When the N_i defect in 3C-silicon carbide (spin magnetic moments of 1 and 0 μB in charge states +2 and +1, respectively) is calculated with DFT-r2SCAN (remark: the spin is unsure; a lower electronic state was found; such energies were too low in their lab check), the photon energy of vertical emission on electron capture at charge +2, if radiative is 1.14 eV and the vertical photoionization energy for hole emission from charge state +2 is 0.59 eV.